Calculated properties

Formula	Symmetry	System	Functional	Remark	Result
hexagonal gallium(III) nitride	-	Be at the Ga position (BeGa), charge 0, spin 1/2, about C3v symmetry, nucleus: Ga with 4 N at 1.95 Å, 2.98 Å from the atom with the most spin	r2SCAN on HSE06 geometries	-	⁶⁹Ga nuclear quadrupole coupling eQV_zz/h 1.45 MHz; net unpaired spin inside the atomic Voronoi polyhedron -0.004 electrons
β-gallium(III) oxide	C2/m, No. 12	Ir at the Ga position (IrGa), charge +1, spin 1/2, on the Ga site with 6 O at a mean 2.00 Å, about Cs symmetry, nucleus: Ga with 4 O at 1.82 to 1.88 Å, 3.37 Å from the atom with the most spin, mean of 2 alike	HSE06 hybrid DFT	the sign means little, as η is near 1	⁶⁹Ga nuclear quadrupole coupling eQV_zz/h -21.4 MHz; asymmetry parameter of the electric-field-gradient (EFG) tensor 0.98